Calculated properties

* AgCrF4 (P21/c), (001) surface, ending in F over F and AgCr: r2SCAN+U moment within spheres of topmost atoms (Cr) 2.31 μB
* FeCo3Ga2 (001) (P4/mmm, #123), terminated by a half-occupied layer of Co over Ga, Co and Fe: r2SCAN moment within spheres of topmost atoms (Co) 1.52 μB, moment within spheres of topmost atoms (Fe) 3.07 μB
* calcite-type iron(III) borate (10-14), terminated by O over FeBO: r2SCAN+U moment within spheres of topmost atoms (Fe) 3.88 μB
* olivine Mn2GeS4 (010), terminated by a half-occupied layer of Mn over S: r2SCAN moment within spheres of topmost atoms (Mn) 4.15 μB
* CuGeF6 (111) (P-1, #2), terminated by F over 2 F: r2SCAN moment within spheres of topmost atoms (Cu) 0.79 μB
* VS3 (P21/m), (10-3) surface, ending in S (out of VS) over S, S, V (out of VS) and VS: r2SCAN+rVV10 moment within spheres of topmost atoms (V) 1.04 μB
* Sr2ZnRuO6 (001) (C2/m, #12), terminated by a half-occupied layer of Zn over O: r2SCAN moment within spheres of topmost atoms (Ru) 0.91 μB
* BaCo2(PO4)2 (0001) (R-3, #148), terminated by a half-occupied layer of Ba over O: r2SCAN+U moment within spheres of topmost atoms (Co) 2.62 μB
* Heusler Rh2MnSn (111) (Fm-3m, #225), terminated by a half-occupied layer of Mn over Rh: r2SCAN moment within spheres of topmost atoms (Mn) 4.19 μB, moment within spheres of topmost atoms (Rh) 0.16 μB
* Ni2Ge(BO3)2 (0001) (R-3, #148), terminated by a half-occupied layer of Ge over BO3: r2SCAN+U+rVV10 moment within spheres of topmost atoms (Ni) 1.68 μB
* Sr2MnMoO6 (P21/c), (10-1) surface, ending in O over O and O: r2SCAN+U moment within spheres of topmost atoms (Mn) 3.89 μB
* rubidium copper trichloride (110) (C2/c, #15), terminated by RbCl over Rb: r2SCAN moment within spheres of topmost atoms (Cu) 0.58 μB
* manganese aluminum (001) (Pmma, #51), terminated by Al over 2 Mn: r2SCAN moment within spheres of topmost atoms (Mn) 3.75 μB
* L12 trititanium aluminide (110), terminated by a half-occupied layer of TiAl over 2 Ti: r2SCAN moment within spheres of topmost atoms (Ti) 0.00 μB
* MgNiO2 (101) (I41/amd, #141), terminated by MgO over NiO: r2SCAN+U moment within spheres of topmost atoms (Ni) 1.60 μB
* Ba2Cu2FeF12 (P-1), (1-10) surface, ending in F over F: r2SCAN moment within spheres of topmost atoms (Cu) 0.77 μB, moment within spheres of topmost atoms (Fe) 3.89 μB
* Sr2Ag2NiO2Se2 (001) (I4/mmm, #139), terminated by a half-occupied layer of Ag over Se: r2SCAN moment within spheres of topmost atoms (Ni) 1.50 μB
* Co2Pt (001) (C2/m, #12), terminated by a half-occupied layer of Co over Pt: r2SCAN moment within spheres of topmost atoms (Co) 2.19 μB, moment within spheres of topmost atoms (Pt) 0.39 μB
* Sr2CoMoO6 (20-1) (C2/m, #12), terminated by a half-occupied layer of Co over O: r2SCAN+U moment within spheres of topmost atoms (Co) 2.32 μB
* cupric tetrafluoroborate (010) (C2/m, #12), terminated by 2 F over CuB2F4: r2SCAN+rVV10 moment within spheres of topmost atoms (Cu) 0.77 μB
* Heusler Co2ZrSn (Fm-3m), (110) surface, ending in Co2ZrSn over Co2ZrSn: r2SCAN moment within spheres of topmost atoms (Co) 1.40 μB
* barium superoxide (010) (P21/c, #14), terminated by O over O and Ba: r2SCAN moment within spheres of topmost atoms (O) 0.49 μB
* hcp Y (P63/mmc), (10-10) surface, ending in Y over Y: r2SCAN moment within spheres of topmost atoms (Y) 0.29 μB
* ZrFe6Ge4 (10-11) (R-3m, #166), terminated by a half-occupied layer of Zr over Fe: r2SCAN moment within spheres of topmost atoms (Fe) 2.92 μB